First-principles data

* orthorhombic Ag2AlBa4Zn (Pmm2): DFT-r2SCAN (remark: doubtful: the cell and its end members may not have kept one structure) energy of mixing from Ba4Zn3Al and Ba4Ag3Al in the Pmm2 structure 15.44 meV/atom